[r2SCAN on r2SCAN+rVV10 geometries] substrate-free ZrO₂ film with a thickness of 6 cation layers, cut parallel to the (001) plane of the polar Pca21 crystal, c-axis polar slab, 1×2 periodicity, 2 × (OH⁻ on the positive, H⁺ on the negative face), 1 Ta_Zr and 1 N_O per 53 Å² cell, dopants in the top cation layer of the P− surface (remark: not checked against measurements): Ta solution energy with monoclinic TaON as source and monoclinic ZrO₂ as sink = -0.609 eV per Ta
[r2SCAN on r2SCAN+rVV10 geometries] M-phase (P21/c) Hf₀.₅Zr₀.₅O₂ (001) film with 6 layers of metal ions and vacuum on both sides, Hf and Zr in alternate planes, 2×1 cell, bare, doped with 1 Ta for Hf and 1 N for O per 53 Å² cell, dopants in the middle layers (remark: not checked against measurements): Ta solution energy with monoclinic TaON as source and monoclinic HfO₂ as sink = 0.488 eV per Ta
[LDA on r2SCAN+rVV10 geometries] freestanding anatase-phase (I41/amd) TiO₂ nanosheet with (101) faces and 6 cation layers, p(2×1), clean surfaces, 1 substitutional Ta at Ti sites with 1 N at O sites per 39 Å² cell, dopants in the second cation layer from the surface (remark: not checked against measurements): solution energy (taking up monoclinic TaON and giving off rutile TiO2) = 0.498 eV per Ta, Δ(E_vac,near − E_vac,far) on doping (faces near to and far from the dopants) = 0.25 eV